Calculated properties

a free-standing (100) film of 3 cation layers cut from polar orthorhombic (Pmn21) HfO2, indexed on a 3.4 × 5.1 × 3.8 Å cell, bare
functional: r2SCAN+rVV10
remark: not checked against measurements; it may have no barrier to the lower form; only metastable; the k-mesh can miss a band edge
electron affinity (from the bulk band edge, mean of both faces): 1.71 eV

a free-standing (010) film of 6 cation layers cut from monoclinic (P21/c) Hf0.5Zr0.5O2, Hf and Zr in alternate planes, with 1 × (O added as a peroxide) on each face per 27 Å² cell
functional: one-shot HSE06 on r2SCAN+rVV10 orbitals and geometries
remark: not checked against measurements; the k-mesh can miss a band edge
electron affinity (from the bulk band edge, mean of both faces): 3.41 eV

free-standing (0001) film of 9 cation layers cut from layered hexagonal (P63/mmc) AlN, pristine surface, indexed using lattice parameters 3.3, 3.3 and 4.1 Å
functional: HSE06 on r2SCAN+rVV10 geometries
remark: not checked against measurements; the k-mesh can miss a band edge
electron affinity (from the bulk band edge, mean of both faces): 0.68 eV

unsupported 2-cation-layer (010) slab cleaved from ferroelectric o-ZrO₂ (Pca21), bulk P along [001], H₂O surface density of 2 per 27 Å² on each of the two faces
functional: r2SCAN+rVV10
remark: not checked against measurements; sensitive to the arrangement of H; the k-mesh can miss a band edge
electron affinity (from the bulk band edge, mean of both faces): 2.62 eV

a free-standing (-201) film of 10 cation layers cut from β (C2/m) Ga2O3, indexed on a 12.2 × 3.0 × 5.8 Å cell, bare
functional: r2SCAN+rVV10
remark: not checked against measurements; the k-mesh can miss a band edge
electron affinity (from the bulk band edge, mean of both faces): 5.43 eV

free-standing rutile (P42/mnm) TiO₂(110) slab with 4 cation layers, uncapped, biaxial strain: -2%
functional: one-shot HSE06 on r2SCAN+rVV10 orbitals and geometries
remark: not checked against measurements; one-shot gaps come out too wide in this compound; the k-mesh can miss a band edge
electron affinity (mean of both faces): 4.43 eV
computed band gap (counting any surface states): 4.15 eV